First-principles data

We ran PBE0-D3(BJ)/SMD//B3LYP-D4 with no outer waters on the aqueous conversion of [NiCl2(H2O)4]⁺ (octahedral, doublet) to [NiCl2(H2O)3]⁺ (square pyramidal, quartet) (liquid water as the balancing species) (remark: not checked against measurements; spin-contaminated) and found that its ΔG° at 25 °C is 35.5 kJ/mol. We ran ωB97M-V/SMD//B3LYP-D4 with no outer waters on the aqueous conversion of [MnCl3(H2O)3] (octahedral, quintet) to [MnCl3(H2O)2] (square pyramidal, quintet) (liquid water as the balancing species) (remark: not checked against measurements) and found that its ΔG° at 25 °C is 12.2 kJ/mol. When the aqueous conversion of [PbF(OH)(H2O)2] (seesaw, singlet) to [PbF(OH)(H2O)] (trigonal pyramidal, singlet) (liquid water as the balancing species) is calculated with ωB97M-V/SMD//B3LYP-D4 with no outer waters (remark: not checked against measurements), the ΔG° at 25 °C is -6.0 kJ/mol. We ran PBE0-D3(BJ)/SMD//B3LYP-D4 with no outer waters on the aqueous conversion of [CeCl(H2O)7]³⁺ (square antiprismatic, singlet) to [CeCl(H2O)8]³⁺ (tricapped trigonal prismatic, singlet) (liquid water as the balancing species) (remark: not checked against measurements) and found that its ΔG° at 25 °C is 4.2 kJ/mol. We ran PBE0-D3(BJ)/SMD//B3LYP-D4 with no outer waters on the aqueous conversion of [Te(OH)3(H2O)2]⁺ (distorted square pyramidal, singlet) to [Te(OH)3(H2O)]⁺ (seesaw, singlet) (liquid water as the balancing species) (remark: not checked against measurements) and found that its ΔG° at 25 °C is -1.5 kJ/mol. When the aqueous conversion of [SnF(OH)(H2O)2] (seesaw, singlet) to [SnF(OH)] (bent, singlet) (balanced by liquid water) is calculated with LC-ωPBE-D3(BJ)/SMD//B3LYP-D4 with no outer waters (remark: not checked against measurements), the ΔG° at 25 °C is 7.2 kJ/mol. When the aqueous conversion of [Bi(HO2)(OH)(H2O)3]⁺ (roughly square pyramidal, singlet, ligand bound by 1 O, protonated at O) to [Bi(HO2)(OH)(H2O)4]⁺ (octahedral, singlet, ligand bound by 1 O, protonated at O) (balanced by liquid water; ligand, in any protonation state: peroxide) is calculated with PBE0-D3(BJ)/SMD//B3LYP-D4 with no outer waters (remark: not checked against measurements), the ΔG° at 25 °C is 14.8 kJ/mol. When the aqueous conversion of [Cu(C2H3N)(H2O)3]⁺ (distorted tetrahedral, singlet, ligand bound by 1 N) to [Cu(C2H3N)(H2O)2]⁺ (trigonal planar, singlet, ligand bound by 1 N) (balanced by liquid water; ligand, in any protonation state: acetonitrile) is calculated with r²SCAN-D4/SMD//B3LYP-D4 with no outer waters (remark: not checked against measurements), the ΔG° at 25 °C is -0.1 kJ/mol. We ran LC-ωPBE-D3(BJ)/SMD//B3LYP-D4 with no outer waters on the aqueous conversion of [SnCl(H2O)5]³⁺ (octahedral, singlet) to [SnCl(H2O)6]³⁺ (pentagonal bipyramidal, singlet) (liquid water as the balancing species) (remark: not checked against measurements) and found that its ΔG° at 25 °C is 20.3 kJ/mol. We ran r²SCAN-D4/SMD//B3LYP-D4 with no outer waters on the aqueous conversion of [Ce(NH2O)(H2O)6]²⁺ (distorted dodecahedral, doublet, ligand bound by 1 O on N and 1 amine N) to [Ce(NH2O)(H2O)7]²⁺ (capped square antiprismatic, doublet, ligand bound by 1 O on N and 1 amine N) (balanced by liquid water; ligand, in any protonation state: hydroxylamine) (remark: not checked against measurements; Ce's f orbital was held fixed, which can move it by several kJ/mol) and found that its ΔG° at 25 °C is 1.9 kJ/mol. We ran r²SCAN-D4/SMD//B3LYP-D4 with no outer waters on the aqueous conversion of [Cu(N2H4)(H2O)5]²⁺ (octahedral, doublet, ligand bound by 1 amine N) to [Cu(N2H4)(H2O)4]²⁺ (square pyramidal, doublet, ligand bound by 1 amine N) (balanced by liquid water; ligand, in any protonation state: hydrazine) (remark: not checked against measurements) and found that its ΔG° at 25 °C is 3.0 kJ/mol. We ran LC-ωPBE-D3(BJ)/SMD//B3LYP-D4 with no outer waters on the aqueous conversion of [Ni(H3SiO4)2(H2O)4] (octahedral, triplet, ligand bound by 1 O and 1 OH, protonated at O ×5 and coordinated O) to [Ni(H3SiO4)2(H2O)3] (octahedral, triplet, ligand bound by 2 O and 1 OH, protonated at O ×5 and coordinated O) (balanced by liquid water; ligand, in any protonation state: silicate) (remark: not checked against measurements) and found that its ΔG° at 25 °C is 5.6 kJ/mol. When the aqueous conversion of [NbO(O2)(OH)2(H2O)2]⁻ (distorted pentagonal bipyramidal, singlet, ligand bound by 2 O) to [NbO(O2)(OH)2]⁻ (trigonal bipyramidal, singlet, ligand bound by 2 O) (balanced by liquid water; ligand, in any protonation state: peroxide) is calculated with LC-ωPBE-D3(BJ)/SMD//B3LYP-D4 with no outer waters (remark: not checked against measurements), the ΔG° at 25 °C is -22.7 kJ/mol. We ran LC-ωPBE-D3(BJ)/SMD//B3LYP-D4 with no outer waters on the aqueous conversion of [Co(C2H3O2)(H2O)5]²⁺ (octahedral, singlet, ligand bound by 1 carboxyl O) to [Co(C2H4O2)(OH)(H2O)4]²⁺ (octahedral, quintet, ligand bound by 1 carboxyl O, protonated at carboxyl O) (balanced by liquid water; ligand, in any protonation state: acetate) (remark: not checked against measurements) and found that its ΔG° at 25 °C is 35.7 kJ/mol. We ran r²SCAN-D4/SMD//B3LYP-D4 with no outer waters on the aqueous conversion of [Zn(C2H3O2)(H2O)5]⁺ (octahedral, singlet, ligand bound by 1 carboxyl O) to [Zn(C2H3O2)(H2O)3]⁺ (trigonal bipyramidal, singlet, ligand bound by 2 carboxyl O) (balanced by liquid water; ligand, in any protonation state: acetate) (remark: not checked against measurements) and found that its ΔG° at 25 °C is 15.0 kJ/mol. We ran r²SCAN-D4/SMD//B3LYP-D4 with no outer waters on the aqueous conversion of [Ce(C2H4NO2)(H2O)7]²⁺ (tricapped trigonal prismatic, doublet, ligand bound by 2 carboxyl O) to [Ce(C2H4NO2)(H2O)6]²⁺ (dodecahedral, doublet, ligand bound by 1 amine N and 1 carboxyl O) (balanced by liquid water; ligand, in any protonation state: glycinate) (remark: not checked against measurements; Ce's f orbital was held fixed, which can move it by several kJ/mol) and found that its ΔG° at 25 °C is 0.6 kJ/mol. When the aqueous conversion of [Al(C6H6NO6)(H2O)2] (octahedral, singlet, ligand bound by 1 amine N and 3 carboxyl O) to [Al(C6H6NO6)(H2O)] (trigonal bipyramidal, singlet, ligand bound by 1 amine N and 3 carboxyl O) (balanced by liquid water; ligand, in any protonation state: nitrilotriacetate) is calculated with LC-ωPBE-D3(BJ)/SMD//B3LYP-D4 with no outer waters (remark: not checked against measurements), the ΔG° at 25 °C is 15.8 kJ/mol. We ran ωB97M-V/SMD//B3LYP-D4 with no outer waters on the aqueous conversion of [Sc(C2H5O7P2)(OH)(H2O)3]⁻ (distorted octahedral, singlet, ligand bound by 2 phosphoryl O, protonated at alcohol O and phosphoryl O) to [Sc(C2H4O7P2)(H2O)4]⁻ (octahedral, singlet, ligand bound by 2 phosphoryl O, protonated at alcohol O) (balanced by liquid water; ligand, in any protonation state: 1-hydroxyethane-1,1-diphosphonate) (remark: not checked against measurements) and found that its ΔG° at 25 °C is 14.8 kJ/mol. When the aqueous conversion of [Ti(C6H11NO4)(OH)2] (distorted octahedral, singlet, ligand bound by 1 alcohol O, 1 alcohol OH, 1 amine N and 1 carboxyl O, protonated at coordinated alcohol O) to [Ti(C6H10NO4)(OH)] (trigonal bipyramidal, singlet, ligand bound by 2 alcohol O, 1 amine N and 1 carboxyl O) (balanced by liquid water; ligand, in any protonation state: bicinate) is calculated with PBE0-D3(BJ)/SMD//B3LYP-D4 with no outer waters (remark: not checked against measurements), the ΔG° at 25 °C is -1.0 kJ/mol. When the aqueous conversion of [Ti(SO4)(H2O)5]²⁺ (pentagonal bipyramidal, singlet, ligand bound by 2 sulfuryl O) to [Ti(HSO4)(OH)(H2O)5]²⁺ (pentagonal bipyramidal, singlet, ligand bound by 1 sulfuryl O, protonated at sulfuryl O) (balanced by liquid water; ligand, in any protonation state: sulfate) is calculated with LC-ωPBE-D3(BJ)/SMD//B3LYP-D4 with no outer waters (remark: not checked against measurements), the ΔG° at 25 °C is 22.6 kJ/mol. When the aqueous conversion of [WO2(C2HO4)(C2H2O4)(OH)(H2O)] (distorted octahedral, singlet, ligand bound by 2 carboxyl O, protonated at carboxyl O ×3) to [WO2(C2HO4)2(H2O)] (octahedral, singlet, ligand bound by 3 carboxyl O, protonated at carboxyl O ×2) (balanced by liquid water; ligand, in any protonation state: oxalate) is calculated with ωB97M-V/SMD//B3LYP-D4 with no outer waters (remark: not checked against measurements), the ΔG° at 25 °C is -8.5 kJ/mol. We ran r²SCAN-D4/SMD//B3LYP-D4 with no outer waters on the aqueous conversion of [MoO2(C2H4NO2)(C2H5NO2)(OH)] (distorted octahedral, singlet, ligand bound by 1 amine N and 2 carboxyl O, protonated at amine N) to [MoO2(C2H5NO2)2(OH)2] (octahedral, singlet, ligand bound by 2 carboxyl O, protonated at amine N ×2) (balanced by liquid water; ligand, in any protonation state: glycinate) (remark: not checked against measurements) and found that its ΔG° at 25 °C is 27.0 kJ/mol. We ran ωB97M-V/SMD//B3LYP-D4 with 12 explicit outer waters and a learned potential's vibrations on the aqueous conversion of [Hg(C6H5N3)(OH)(H2O)]⁺ (T-shaped, singlet, ligand bound by 1 ring N, protonated at ring N) to [Hg(C6H5N3)(OH)(H2O)2]⁺ (seesaw, singlet, ligand bound by 1 ring N, protonated at ring N) (balanced by liquid water; ligand, in any protonation state: benzotriazole) (remark: not checked against measurements; unsure by about 10 kJ/mol) and found that its ΔG° at 25 °C is 14.0 kJ/mol. When the aqueous conversion of [Pb(C4H4O6)(H2O)2] (square pyramidal, singlet, ligand bound by 1 alcohol OH and 2 carboxyl O, protonated at alcohol O and coordinated alcohol O) to [Pb(C4H4O6)(H2O)3] (square pyramidal, singlet, ligand bound by 2 carboxyl O, protonated at alcohol O ×2) (balanced by liquid water; ligand, in any protonation state: L-tartrate) is calculated with ωB97M-V/SMD//B3LYP-D4 with 12 explicit outer waters and a learned potential's vibrations (remark: not checked against measurements; unsure by about 10 kJ/mol), the ΔG° at 25 °C is 7.0 kJ/mol.